formula & space group & case & method & remark & result & experiment \\
\hline
TaWMoSe6 & Cm & sheet, 1 layer & HSE06+D3(BJ) & - & electronic density of states near the Fermi level (within about 0.2 eV) 0.341 states/eV per atom & - \\
V2Ni3 & Cmcm & (110) surface, 8.3 Å film & LDA & - & net spin moment 0.06 μ_B/atom & - \\
BaNiGa2 & Cmcm & (001) surface, 3.5 Å film & PBEsol & - & electronic density of states near the Fermi level (within about 0.2 eV) 1.133 states/eV per atom & - \\
NbW2Mo4 & Fmmm & (110) surface, 6.4 Å film & LDA & - & workfunction 3.98 eV & - \\
Ga6As5Sb & Pmm2 & silicon on the arsenic site (site 2 of 3), 1 in 20 & PET-OMAD-S (machine-learned potential) & - & substitution energy 0.99 eV & - \\
Ti2In5 & - & (100)-oriented slab, about 10 Å thick, with Zn for the outermost In & PBEsol & - & net spin moment 0.19 μ_B/atom & - \\
Sn2S3 & - & neutral Sn vacancy (6-fold site) in a sheet, 30-atom cell, S-rich & HSE06 & - & E_f 1.10 eV & - \\
kesterite-type Cu2ZnGeS4 & - & phosphorus on the germanium site, 1 in 5 & PBEsol & doubtful: the moment doesn't fit the electron count, so bands are partly filled on this k-mesh & total spin magnetic moment of the cell 0.629 μ_B; highest spin moment of any atom 0.084 μ_B & - \\
Ba6ZrO8 & Fm-3m & - & rigid-ion Morse (force field) & - & longitudinal sound velocity v_l (polycrystalline) 4.271 km s⁻¹; aggregate shear-wave velocity V_S 2.409 km s⁻¹; Debye temperature from elastic constants 288.8 K & - \\
BaLa3Ag4 & P4/mmm & neutral lanthanum on the barium site, 32-atom cell, from the pure elements & r2SCAN+SOC & - & E_f -0.32 eV & - \\
Ti3As & I-4 & germanium on the arsenic site, 25% Ge & MS-PBEl & - & electronic density of states near the Fermi level (within about 0.4 eV) 0.867 states/eV per atom & - \\
ZrSn2S2Se4 & P3m1 & Bi substituting for Sn (next to 3 S and 3 Se), 1 in 8 & PET-OMat-S+D3(BJ) (machine-learned potential) & - & substitution energy 0.98 eV & - \\
CdTe & Pnma & (001) surface, 7.7 Å film & HSE06 & doubtful: the cells may differ in a second way, such as a distortion that only some of them made, so their differences needn't come from the stated change & γ_surf 0.07 J/m² & - \\
Ti4NiGaN2 & P-6m2 & (11-20) surface, 7.4 Å film & r2SCAN & - & electronic density of states near the Fermi level (within about 0.2 eV) 0.663 states/eV per atom & - \\
Ti6CN3 & P21/m & - & LDA & doubtful: it includes the strain energy of another functional's geometry & heat of formation -1.59 eV per atom & - \\
YSc2N3 & P4/nmm & (100) surface, 6.5 Å film & HSE06 & - & theoretical minimum direct band gap 1.803 eV & - \\
CsRb3Gd4Se8 & R-3m & - & HISS & - & electron effective mass m* 0.48 m0 & - \\
LaY2Ni9 & R-3m & - & r2SCAN & - & atomic volume 14.4 Å3/atom & - \\
BaRh2In9 & P6/mmm & - & LDA & - & electronic density of states near the Fermi level (within about 0.4 eV) 0.321 states/eV per atom & - \\
HfSSe & C2/m & two-dimensional crystal, 2 layers & PET-MAD-S 1.6+D3(BJ) (machine-learned potential) & - & cleavage energy E_cl 0.35 J/m² & - \\
TaWS4 & Pmmn & neutral tantalum on the tungsten site, 24-atom cell & rVV10 & - & electronic density of states near the Fermi level (within about 0.4 eV) 0.516 states/eV per atom & - \\
ZnBi2O4 & C2/m & - & PBEsol & - & electron effective mass m* 0.51 m0 & - \\
ZrMnPt2 & I-4m2 & (100) surface, 7.8 Å film & vdW-DF-C09 & - & workfunction 4.07 eV & - \\
Cs2CeCl6 & P-3m1 & - & MACE-MPA-0+D3(BJ) (machine-learned potential) & - & heat of formation -2.30 eV per atom & Cs2CeCl6 (phase not stated): formation enthalpy -1974.1 kJ/mol (298 K) \\
CdS & R3m & (11-20) surface, 4.1 Å film & HSE12s & - & theoretical minimum direct band gap 3.318 eV & bulk CdS (wurtzite, P63mc): band gap 2.42 eV (at Γ) \\
B20 CrGe & - & (001) surface, 9.4 Å film & r2SCAN & doubtful: it includes the strain energy of another functional's geometry & γ_surf 1.16 J/m² & - \\
chalcopyrite CdSiSb2 & - & gallium on the silicon site, 1 in 8 & MACE-MPA-0 (machine-learned potential) & - & substitution energy -0.56 eV & - \\
V4GaC2 & Cmcm & Cd substituting for Ga, 1 in 6 & optPBE-vdW & - & electronic density of states near the Fermi level (within about 0.4 eV) 0.659 states/eV per atom & - \\
Hf3TiN4 & Cmmm & neutral N vacancy (next to 5 Hf and 1 Ti), 32-atom cell, from the pure elements & r2SCAN & doubtful & E_f 3.58 eV & - \\
Hf2AsP & R3m & Zr substituting for Hf (site 2 of 2), 1 in 26 & PBEsol & - & electronic density of states near the Fermi level (within about 0.4 eV) 0.192 states/eV per atom & - \\
Ba2PdPH & P21/m & (010) surface, 6.6 Å film & LDA & - & ionization potential 2.95 eV & - \\
Au2In & - & (101)-oriented slab, about 9 Å thick, with Bi for the outermost In & HSE06 & - & theoretical band gap 0.00 eV & - \\